Formula, Space group, Functional, Result
PtSe, P42/mmc, PET-OMat-S (machine-learned potential), arithmetic mean of the Voigt and Reuss shear moduli 26.46 GPa; Young's modulus (Voigt–Reuss–Hill average) 73.15 GPa; elastic constant C11 142.3 GPa; elastic constant C12 48.53 GPa; elastic constant C13 99.58 GPa; elastic constant C33 227.9 GPa
monoclinic CdHgZn₂S₄, Cm, HSE06@PBE, computed lowest direct bandgap 1.879 eV
rhombohedral ordered Mg₀.₇₅Zn₀.₂₅O, R3̄m, AM05, total-energy difference E − E_R3m -61.66 meV per atom
Zr3SiO8, Amm2, LDA, cell volume per atom 10 Å³/atom